Simulation summary

1. Fr2TlYBr6 [Fm-3m]: r2SCAN with spin–orbit coupling valence spin splitting 0.00 meV, valence spin splitting coefficient α 0.00 eV Å, conduction spin splitting 0.00 meV, conduction spin splitting coefficient α 0.00 eV Å
2. Ti5AlTe2 [I4/mcm]: DFT (r2SCAN) plasma frequency 2.51 eV, rms Fermi velocity 2.22 ×10⁵ m/s, resistivity times mean free path 18.9 ×10⁻¹⁶ Ω m², lowest plasma frequency 2.16 eV, highest plasma frequency 3.09 eV, resistivity times mean free path along best axis 13.8 ×10⁻¹⁶ Ω m²
3. Sc2Cr2Co15 [R-3m]: DFT (r2SCAN) nearest neighbours (Cr–Cr) 2.20 Å, nearest neighbours (Co–Co) 2.36 Å, nearest neighbours (Sc–Co) 2.86 Å
4. SeAt [P-1]: r2SCAN+rVV10 electron mass within layers 0.27 m_e, electron density of states mass 1.6 m_e, effective density of conduction states at 300 K 5.2e+19 per cm³, distance to the next conduction band 0.75 eV, hole mass 0.17 m_e, hole mass within layers 0.12 m_e
5. BaCo2AsP [I4mm]: DFT (r2SCAN) field gradient Vzz (P) 0.81 ×10²¹ V/m², field gradient's asymmetry (P) 0.00
6. Hf3Mn2Ir [P4/mmm]: DFT (r2SCAN) site moments (Mn) 0.63 μB, site moments (Ir) -0.03 μB
7. Ca2Zn7In [P-4m2]: DFT (r2SCAN) unscreened plasma energy of free electrons 6.53 eV, least unscreened plasma energy over polarisations 5.90 eV, lowest plasmon 11.38 eV, plasmonic quality −ε1/ε2 at 633 nm 0.98, sunlight absorbed by an opaque piece 27 %, daylight through a 10 nm film 30 %
8. La3Mg3Ni2 [C2/m]: DFT (r2SCAN) shear modulus 20.7 GPa, Young's modulus 53.9 GPa, Poisson ratio 0.30, density 4.99 g/cm³, hydrostatic bulk modulus 45.3 GPa, universal anisotropy index 1.2
9. Ni3Cu2Ga [Cmmm]: DFT (r2SCAN) shear modulus 65.1 GPa, Young's modulus 175 GPa, Poisson ratio 0.35, density 9.24 g/cm³, hydrostatic bulk modulus 191 GPa, universal anisotropy index 3.9
10. Ag2MnV2Se6 [C2/m]: DFT (r2SCAN) log moment slope with log volume 0.07, hydrostatic bulk modulus 17.5 GPa
11. RhPt3Sn2 [Pmc21]: DFT (r2SCAN) mean Bader charge (Rh) -0.35 e, mean Bader charge (Pt) -0.58 e, mean Bader charge (Sn) 1.05 e
12. Sc6GeAs2Se3 [C2/m]: DFT (r2SCAN) energy of formation -1.7 eV/atom